r2SCAN+U+rVV10 gives WOI3 in P42/mnm (remark: may be too low, without LO-TO splitting) a highest phonon frequency of 829 cm-1. r2SCAN+U predicts that NiNb$_2$O$_6$ in #150 has a highest phonon frequency of 867 cm-1, a mean phonon frequency of 375 cm-1, a Debye temperature of the mean phonon frequency of 720 K, a widest phonon gap of 55 cm-1, a zero point energy of 69.8 meV/atom and an isochoric specific heat at 298 K of 0.496 J/(g K). DFT-r2SCAN gives Ba2MgReN4 in P21/m a highest phonon frequency of 916 cm-1, a mean phonon frequency of 306 cm-1, a Debye temperature of the mean phonon frequency of 588 K, a widest phonon gap of 213 cm-1, a zero point energy of 57.0 meV/atom and an isochoric specific heat at 298 K of 0.298 J/(g K). r2SCAN+rVV10 predicts that Ba$_3$AlAs$_3$ in #64 has a highest phonon frequency of 344 cm-1, a highest longitudinal phonon frequency at gamma of 344 cm-1, a mean phonon frequency of 129 cm-1, a Debye temperature of the mean phonon frequency of 247 K, a widest phonon gap of 85 cm-1 and a zero point energy of 24.0 meV/atom. r2SCAN+rVV10 gives 3R-ZrCl$_2$ in #160 a highest phonon frequency of 357 cm-1, a highest longitudinal phonon frequency at gamma of 351 cm-1, a mean phonon frequency of 217 cm-1, a Debye temperature of the mean phonon frequency of 417 K, a widest phonon gap of 16 cm-1 and a zero point energy of 40.4 meV/atom. r2SCAN+rVV10 gives BaSb$_2$ in #11 (remark: may be too low, without LO-TO splitting) a highest phonon frequency of 170 cm-1. DFT-r2SCAN predicts that GdCuO$_2$ in #166 has a highest phonon frequency of 726 cm-1, a highest longitudinal phonon frequency at gamma of 696 cm-1, a mean phonon frequency of 284 cm-1, a Debye temperature of the mean phonon frequency of 545 K, a widest phonon gap of 145 cm-1 and a zero point energy of 52.8 meV/atom. DFT-r2SCAN gives H-LaBO3 in P21/m a highest phonon frequency of 1383 cm-1, a highest longitudinal phonon frequency at gamma of 1383 cm-1, a mean phonon frequency of 481 cm-1, a Debye temperature of the mean phonon frequency of 923 K, a widest phonon gap of 270 cm-1 and a zero point energy of 89.5 meV/atom.